Simulation summary

Task: estimate the PBEsol + dilute-defect thermodynamics result for Al₆Re (Cmcm) (Re excess of 0.2 at.%) (remark: the same calculation in r2SCAN missed its lab check on diffusion in compounds; a lower path may exist).
Answer: effective activation energy at 300 °C of diffusion by the Re interstitial, formation plus migration (along a) 2.32 eV